Simulation summary

Q: What does RPBE//rev-vdW-DF2 give for the reaction Si3H8* → SiH3SiH2* + SiH3* on Si-terminated PtSi(011) (axes b < a < c) precovered with 15.8 Si per nm² (cell cross-section 1.58 nm^2) (remark: the search may have missed a lower arrangement of the layer; the clean surface was searched harder than the layer)?
A: The energy of the transition state less that on the clean surface, both relative to the gas is 0.32 eV.

Q: What does DD-PBE0 on r2SCAN geometries give for a single interstitial Ag atom in a-Si2N2O (charge q = +1, average of all cells) (remark: not checked against measurements; a learned potential made the glass; the guest binds to a flaw of the glass in some cells)?
A: The barrier to migrate 10 Å from its lowest site is 2.45 eV.

Task: estimate the PBEsol on r2SCAN geometries result for diffusion of interstitial Mo in N3Nb4 (I4/mmm) (remark: not checked against measurements; a lower path may be missing).
Answer: migration barrier (in all three dimensions) 2.93 eV and solution energy at the highest saddle (against bulk Mo) 9.99 eV

Task: estimate the r2SCAN on HSE06 geometries result for Ag in an interstitial position in beta-silicon nitride (P63/m) (charge -2, spin 1/2, about Cs symmetry, nucleus: Si with 4 N at 1.80 to 1.92 Å and 1 Si at 2.37 Å, with the most spin, mean of 2 alike) (remark: this charge is never the stable one).
Answer: net spin on the atom (in its Voronoi cell) 0.193 electrons

Task: estimate the PBEsol on HSE06 geometries result for Bi on Si's site next to Te on Si's site in diamond cubic Si (Fd-3m) (charge 0, spin 1/2, about C3v symmetry, nucleus: Si with 3 Si at 2.33 to 2.34 Å and 1 Te at 2.58 Å, with the most spin, mean of 3 alike) (remark: probably depends on the cell's size).
Answer: net spin on the atom (in its Voronoi cell) 0.070 electrons

Q: What does r2SCAN+rVV10 on rescaled rev-vdW-DF2 geometries give for substitutional Sc at a lattice site 0.7 Å below the stepped Ir(211) surface (remark: the same calculation in rev-vdW-DF2 missed its lab check on pure metals)?
A: The substitution energy (Sc taken from solid Sc, Ir returned to solid Ir) is -3.24 eV and the segregation energy (from the like site 4.6 Å deep, negative if this site is favored) is -1.15 eV.

Q: What does ωB97M-V/SMD//B3LYP-D4 with no outer waters give for the aqueous conversion of [Al(C2H4NO2)3] (octahedral, singlet, ligand bound by 3 amine N and 3 carboxyl O) to [Al(C2H4NO2)2(C2H5NO2)(OH)] (octahedral, singlet, ligand bound by 2 amine N and 3 carboxyl O, protonated at amine N) (balanced by liquid water; ligand, in any protonation state: glycinate) (remark: not checked against measurements)?
A: The standard Gibbs energy change at 25 °C is 27.2 kJ/mol.

Task: estimate the r2SCAN result for the 12 Zn atoms in amorphous Ga-Zn-O with Ga:Zn = 5:1 (pristine structure from quench run 8) (remark: not checked against measurements; a learned potential made the glass).
Answer: mean initial-state Zn 1s binding-energy shift (of the 9 bonded to 4 O, relative to the mean of all) 0.00 eV and mean initial-state Zn 1s binding-energy shift (of the 3 bonded to 5 O, relative to the mean of all) -0.01 eV

Q: What does transition-state theory on r2SCAN+rVV10 give for the reaction SnCl2(g) + H* → SnHCl2* (insertion in a surface bond) at a surface Sn atom next to Ge on H-covered Ge(001)-2×1 (2.56 nm² cell) (remark: not checked against measurements)?
A: The log10 of the rate of crossing the barrier in s⁻¹ (from the gas at 1 Torr, per free site, 300 °C) is -2.6, the log10 of the rate of crossing the barrier in s⁻¹ (from the gas at 1 Torr, per free site, 400 °C) is -2.0, the log10 of the rate of crossing the barrier in s⁻¹ (from the gas at 1 Torr, per free site, 500 °C) is -1.6, the log10 of the rate constant of crossing the barrier in s⁻¹ (from the adsorbed state, 300 °C) is 2.3, the log10 of the rate constant of crossing the barrier in s⁻¹ (from the adsorbed state, 400 °C) is 3.8 and the log10 of the rate constant of crossing the barrier in s⁻¹ (from the adsorbed state, 500 °C) is 5.0.

Task: estimate the r2SCAN+rVV10//rev-vdW-DF2 result for HCOOH* dissociation into CHOH* + O* on the Mo(321) surface at an acac coverage of 1.8 nm⁻² (1.67 nm² cell, acac: acetylacetonate) (remark: the same calculation in rev-vdW-DF2 missed its lab check on clean surfaces' barriers; the layer has a lower arrangement that the search missed; any barrier to entering the layer is left out).
Answer: energy of the transition state relative to the gas-phase reactant -1.40 eV

Task: estimate the transition-state theory on PBEsol result for a single tungsten adatom at a close-packed step of Pd(100) (remark: the same calculation in r2SCAN+rVV10 missed its lab check on barriers; the adatom is metastable, as it's lower once it enters or rearranges the surface).
Answer: rate per path of hopping along the step's foot (25 °C) 8.8e-08 s⁻¹, rate per path of hopping along the step's foot (100 °C) 0.00077 s⁻¹, rate per path of hopping along the step's foot (250 °C) 24 s⁻¹ and rate per path of hopping along the step's foot (400 °C) 7500 s⁻¹

Task: estimate the r2SCAN+rVV10//rev-vdW-DF2 result for the reaction Ta(NH2)(HI)I4* → Ta(NH2)I4* + HI* on N-terminated ε-TaN(10-11) (remark: the same calculation in rev-vdW-DF2 missed its lab check; further bonds break past the saddle).
Answer: activation barrier from the adsorbed reactant 0.27 eV